Computed values

Compound & Space group & Theory & Density of states within about 0.2 eV of the Fermi energy [states/eV per atom] & Electron spin polarization in an energy window around E$_F$ [%] & Maximum local spin moment [μ_B] \\
\hline
MnRh2Al & Fm-3m & DFT-HSE06 & 0.279 & 8.40 & 4.199 \\